Calculated properties

1. (101) surface of α-cristobalite SiO2 with 4.9 Q³ silanols/nm², band of the antisymmetric C-H stretch of CH3 bonded to Si (6 modes per cell) at the reacting site before the step O-SiMe3* + Al2Me6 → O-Al2Me5* + SiMe4 (earlier: SiMe3(NMe2) binds at O-H and loses NMe2 as HNMe2), 1.6 nm² cell: PBEsol (remark: not checked against measurements) absolute IR intensity A per cell (E-field perpendicular to the surface) 7.7 km/mol
2. substitutional N on an O site with added H near the amorphous Al2O3/amorphous In3GaZn2O8 interface, 6.9 Å into the amorphous In3GaZn2O8 from interface 1: HISS (remark: one site in one model; a metastable level in HSE06; the same calculation in HSE06 missed its lab check) (+1/0) charge transition level above the VBM of amorphous In3GaZn2O8 1.30 eV
3. bare InP(110), etch step CH3F(g) → CH3 (on 1 P) + F (on 1 In) (CH3F breaking its C-F bond), 1.47 nm² cell: RPBE//r2SCAN+rVV10 (remark: not checked against measurements) reaction barrier with respect to the adsorbed reactant 0.84 eV, transition state energy with respect to the separated reactants 0.84 eV, E_a,rev 1.90 eV
4. Si(110) slab with H atoms on the remaining surface sites, band of the symmetric Ge-B stretch of BH2 bonded to two Ge (one mode per cell) at the reacting site after the step B2H6(g) → BH3* + BH3(g) (at two bonded surface atoms (bare Ge and bare Ge)), 1.3 nm² cell: r2SCAN+rVV10 (remark: not checked against measurements; the product may have lower forms) absolute IR intensity A per cell (E-field perpendicular to the surface) 0.4 km/mol
5. the reaction Hf(NH2)CpCl2* → Hf(HCl)Cp(NH)Cl* on Hf/N-terminated HfN(100): harmonic transition-state theory on optB88-vdW//rev-vdW-DF2 (remark: the same calculation in rev-vdW-DF2 missed its lab check on barriers; probably too high; no saddle, and the path may rise further) log10 of the forward rate constant in s⁻¹ at 200 °C -12.8, log10 of the forward rate constant in s⁻¹ at 300 °C -8.0, log10 of the forward rate constant in s⁻¹ at 400 °C -4.6, log10 of the reverse rate coefficient in s⁻¹ at 300 °C 13.1
6. zero-bias MIM junction of FE Hf0.5Zr0.5O2(001) (Pca2_1) with W(110) on both sides, 8 cation planes thick, ordered alloy, at -2% biaxial strain, bcc W strained to fit the film, abrupt single-domain model, polarization counted from cubic fluorite: PBEsol on r2SCAN+rVV10 geometries (remark: not checked against measurements) out-of-plane electric field E_z inside the film (negative if antiparallel to P) 2.0 MV/cm
7. w-AlN, Pt interstitial (Pt_i), neutral: r²SCAN d(Pt–N) to the closest N atom 1.98 Å, radial force constant of the shortest Pt–N pair 19.1 eV/Å², interatomic distance r_Pt–N (2nd nearest N) 2.09 Å, Pt–N stretching force constant for the 2nd nearest N atom 12.8 eV/Å², d(Pt–Al) to the closest Al atom 2.19 Å, radial force constant of the shortest Pt–Al pair 17.5 eV/Å²
8. ScF3(100), fivefold site, ligand transfer F* + In(CH3)3 → CH3* + InF(CH3)2, which hands CH3 to a top Sc atom (originally bonded to 5 F), 1.62 nm² cell: r2SCAN+rVV10 (remark: this method missed its lab check on barriers; no saddle was found; the product has a lower form) reaction barrier with respect to the adsorbed reactant 3.57 eV
9. Si2N2O (space group Cmc21), sinoite structure, axes c < b < a, in shear on (001) along [110], other stresses relaxed: r²SCAN (remark: this method missed its lab check) theoretical strength in shear τ_th (first local maximum of the Cauchy stress) 19.2 GPa, ratio of ideal shear strength to shear modulus 0.252
10. ZrN (space group Fm-3m), migration of the O interstitial, under 1 bar each of H2O and H2, as if the solution stayed dilute and no compound formed: RPBE + harmonic transition-state theory on rescaled r2SCAN geometries and vibrations (remark: not checked against measurements) base-10 logarithm of the permeability in atoms per meter per second at 100 °C -36.1, base-10 logarithm of the permeability in atoms per meter per second at 400 °C -10.8, base-10 logarithm of the permeability in atoms per meter per second at 800 °C 1.1
11. (110) face of bare niobium, ordered monolayer of the thiol C12H26S (R-SH → RS* + ½ H2, R = dodecyl), 5.21 molecules per nm², 2 per cell: optB88-vdW on rev-vdW-DF2 geometries (remark: this kind of calculation missed its lab check; such changes were mostly too negative; noisy by about 0.05 eV) coating-induced work function change -2.25 eV
12. H2O2 on O-precovered Rh(111) (11.9 O/nm²), 1.01 nm² cell: rev-vdW-DF2 sum of net atomic Bader charges over the adsorbate 0.13 e, ΔWF on adsorption -0.43 eV, highest-frequency harmonic mode of the adsorbate 3504 1/cm
13. α-Ga2O3 (R-3c) doped with Nb on 3.12% of the Ga sites (1.3×10²¹ cm⁻³), periodic array of neutral dopants, at the undoped r2SCAN lattice, no spin-orbit coupling: LAK on r2SCAN geometries (remark: not checked against measurements) E_V(doped) − E_V(undoped) with the host cores aligned -0.036 eV, unfolded spectral weight of the valence band maximum 97 %, Nb contribution to the valence band maximum 0.1 %, exchange splitting of the valence band maximum (minority minus majority spin) 0.006 eV, energy shift of the bottom of the conduction band on doping, with the cores of the host atoms lined up 0.103 eV, CBM spectral weight 96 %
14. wz-AlN:Mg,Ge with 8.33% Mg and 8.33% Ge as percentages of all cation sites, stress-free, one quasi-random Al40Mg4Ge4N48 cell, lowest unconstrained path found for polarization reversal in 48 formula units: HSE06 on r2SCAN+rVV10 geometries calculated bandgap energy (at the transition state) 4.15 eV
15. O vacancy with 2 of its neighboring O swapped for 2 N, near the a-ZrO2/a-Al2O3 interface, 0.1 Å into the amorphous Al2O3 from interface 1: HISS (remark: one site in one model; shallow levels aren't counted; involves a charge at which two N have bonded as N2 or its anion; a nearby site is lower; a lower state of another sort isn't counted; the defect moves or rebonds away from this site; includes a wider rearrangement of the stack) equilibrium charge state for E_F = E_VBM of a-ZrO2 6 e, stable charge state at the CBM of amorphous ZrO2 -2 e
16. initially clean α-MoO3(010) surface after adsorption of 7.0 HCl molecules per nm², 1.29 nm² cell: r2SCAN+rVV10 (remark: a rebuilt layer, which a real surface needn't reach; the slab may be too thin) mean net atomic charge (Bader) of added H with 1 O neighbours 0.66 e, d(H-O), mean for added H bonded to 1 O 1.004 Å